Computed values

- CoSi(110) (B20 phase) with a clean, flat Si-terminated surface, cleaved so that the top layer lies 0.39 Å above the next layer, (Si), 1×1 cell: r2SCAN + Boltzmann transport (remark: this method missed its lab check on pure metals; leaves out conduction by topological surface states) complement of the specularity parameter, 1 - p (0 for specular scattering) 0.134, ⟨Δρ·d⟩ per surface, average over current directions, thick film 28.60 μΩ cm nm, thickness-normalized surface resistivity contribution, Δρ·t per surface, thick film, [001] current direction 32.94 μΩ cm nm, thickness-normalized surface resistivity contribution, Δρ·t per surface, thick film, [1-10] current direction 24.25 μΩ cm nm, drift-momentum loss fraction 1 − p on electron scattering, as calculated before relaxation (specular = 0) 0.117, thickness-normalised excess resistivity Δρ·d for one surface of a thick film, 100% diffuse scattering 213.03 μΩ cm nm
- Hf2Si(110)-Hf (CuAl2 prototype), flat clean surface, cleaved so that the top layer lies 0.87 Å above the next layer, (Si), 1×1 cell: PBEsol+SOC + Boltzmann transport (remark: the same calculation in r2SCAN missed its lab check on pure metals) complement of the specularity parameter, 1 - p (0 for specular scattering) 0.274, ⟨Δρ·d⟩ per surface, average over current directions, thick film 8.74 μΩ cm nm, thickness-normalized surface resistivity contribution, Δρ·t per surface, thick film, [001] current direction 5.32 μΩ cm nm, thickness-normalized surface resistivity contribution, Δρ·t per surface, thick film, [1-10] current direction 12.13 μΩ cm nm, drift-momentum loss fraction 1 − p on electron scattering, as calculated before relaxation (specular = 0) 0.260, thickness-normalised excess resistivity Δρ·d for one surface of a thick film, 100% diffuse scattering 31.90 μΩ cm nm
- Si termination of MnP-type NiSi(001) with atomic H adsorbed at a coverage of one atom per cell, terminated with the top layer 0.59 Å above the next ((Ni)) layer, surface cell area 103 Å²: LAK + Boltzmann transport (remark: the same calculation in r2SCAN missed its lab check on pure metals; the bare face reconstructs in this cell) complement of the specularity parameter, 1 - p (0 for specular scattering) 0.470, ⟨Δρ·d⟩ per surface, average over current directions, thick film 8.43 μΩ cm nm, thickness-normalized surface resistivity contribution, Δρ·t per surface, thick film, [010] current direction 10.04 μΩ cm nm, thickness-normalized surface resistivity contribution, Δρ·t per surface, thick film, [100] current direction 6.79 μΩ cm nm, per-defect diffuse scattering cross section 5.2 Å², increase in ρt over the clean surface, normalized to 1 defect per nm² 0.93 μΩ cm nm
- hcp Ru(11-20) with 7.5 × 10¹⁴ N atoms/cm², randomly deposited and annealed, sample-averaged (N = 2), 80 Å² surface area per cell: r2SCAN + Boltzmann transport (remark: this method missed its lab check) complement of the specularity parameter, 1 - p (0 for specular scattering) 0.808, ⟨Δρ·d⟩ per surface, average over current directions, thick film 6.22 μΩ cm nm, thickness-normalized surface resistivity contribution, Δρ·t per surface, thick film, [0001] current direction 3.52 μΩ cm nm, thickness-normalized surface resistivity contribution, Δρ·t per surface, thick film, [1-100] current direction 8.92 μΩ cm nm
- C54 TiSi2(001) with 8.3 O atoms per nm², deposited at random and annealed, mean of 2 samples, 157 Å² surface cell, with a the shortest axis and c the longest: LAK + Boltzmann transport (remark: the same calculation in r2SCAN missed its lab check on pure metals; the bare face reconstructs in this cell) complement of the specularity parameter, 1 - p (0 for specular scattering) 0.811, ⟨Δρ·d⟩ per surface, average over current directions, thick film 13.28 μΩ cm nm, thickness-normalized surface resistivity contribution, Δρ·t per surface, thick film, [100] current direction 14.42 μΩ cm nm, thickness-normalized surface resistivity contribution, Δρ·t per surface, thick film, [010] current direction 12.11 μΩ cm nm
- thin melt-and-quench TiN overlayer on the (010) surface of MnP-type RhSi, 44 atoms/nm² layer, averaged over 2 samples, 142 Å² surface cell: r2SCAN + Boltzmann transport (remark: this method missed its lab check on pure metals; a learned potential made the layer; so thin a layer can crystallize, which makes the result depend on the cell) complement of the specularity parameter, 1 - p (0 for specular scattering) 0.832, ⟨Δρ·d⟩ per surface, average over current directions, thick film 165.75 μΩ cm nm, thickness-normalized surface resistivity contribution, Δρ·t per surface, thick film, [100] current direction 297.59 μΩ cm nm, thickness-normalized surface resistivity contribution, Δρ·t per surface, thick film, [001] current direction 35.85 μΩ cm nm
- O/θ-CuAl2(001) (Al termination, 1 adatom/cell), cell cross-section parallel to the surface: 144 Å²: r2SCAN + Boltzmann transport (remark: this method missed its lab check on pure metals) complement of the specularity parameter, 1 - p (0 for specular scattering) 0.324, resistivity increase due to surface scattering times film thickness, per surface, for thick films 6.44 μΩ cm nm, per-defect diffuse scattering cross section 20.1 Å², increase in ρt over the clean surface, normalized to 1 defect per nm² 4.01 μΩ cm nm
- fcc Rh(111) with one surface Rh vacancy per cell, cell cross-section parallel to the surface: 100 Å²: r2SCAN + Boltzmann transport (remark: this method missed its lab check) complement of the specularity parameter, 1 - p (0 for specular scattering) 0.792, resistivity increase due to surface scattering times film thickness, per surface, for thick films 4.11 μΩ cm nm, per-defect diffuse scattering cross section 15.8 Å², increase in ρt over the clean surface, normalized to 1 defect per nm² 0.82 μΩ cm nm
- fluorite AuAl2(110) with one adsorbed Cl atom per cell, 153 Å² surface cell: PBEsol+SOC + Boltzmann transport (remark: the same calculation in r2SCAN missed its lab check on pure metals; the bare face reconstructs in this cell) complement of the specularity parameter, 1 - p (0 for specular scattering) 0.378, ⟨Δρ·d⟩ per surface, average over current directions, thick film 7.54 μΩ cm nm, thickness-normalized surface resistivity contribution, Δρ·t per surface, thick film, [1-10] current direction 6.00 μΩ cm nm, thickness-normalized surface resistivity contribution, Δρ·t per surface, thick film, [001] current direction 9.16 μΩ cm nm, per-defect diffuse scattering cross section 16.4 Å², increase in ρt over the clean surface, normalized to 1 defect per nm² 3.26 μΩ cm nm
- CsCl-type RhAl(110) + 1 adsorbed Si atom per cell, cell cross-section parallel to the surface: 100 Å²: r2SCAN + Boltzmann transport (remark: this method missed its lab check on pure metals; a wider cell would probably scatter more) complement of the specularity parameter, 1 - p (0 for specular scattering) 0.227, ⟨Δρ·d⟩ per surface, average over current directions, thick film 6.41 μΩ cm nm, thickness-normalized surface resistivity contribution, Δρ·t per surface, thick film, [001] current direction 6.23 μΩ cm nm, thickness-normalized surface resistivity contribution, Δρ·t per surface, thick film, [1-10] current direction 6.67 μΩ cm nm, per-defect diffuse scattering cross section 12.5 Å², increase in ρt over the clean surface, normalized to 1 defect per nm² 3.53 μΩ cm nm
- face-centered cubic Cu(100) with one adsorbed S atom in each surface cell, cell cross-section parallel to the surface: 102 Å²: PBEsol + Boltzmann transport (remark: the same calculation in r2SCAN missed its lab check) complement of the specularity parameter, 1 - p (0 for specular scattering) 0.390, resistivity increase due to surface scattering times film thickness, per surface, for thick films 4.47 μΩ cm nm, per-defect diffuse scattering cross section 39.2 Å², increase in ρt over the clean surface, normalized to 1 defect per nm² 4.50 μΩ cm nm
- annealed O adlayer on CsCl-type RuAl(110), randomly deposited, areal density 15.9 atoms/nm², sample-averaged (N = 2), 101 Å² surface area per cell: PBEsol + Boltzmann transport (remark: the same calculation in r2SCAN missed its lab check on pure metals) complement of the specularity parameter, 1 - p (0 for specular scattering) 0.674, ⟨Δρ·d⟩ per surface, average over current directions, thick film 7.32 μΩ cm nm, thickness-normalized surface resistivity contribution, Δρ·t per surface, thick film, [001] current direction 4.06 μΩ cm nm, thickness-normalized surface resistivity contribution, Δρ·t per surface, thick film, [1-10] current direction 10.60 μΩ cm nm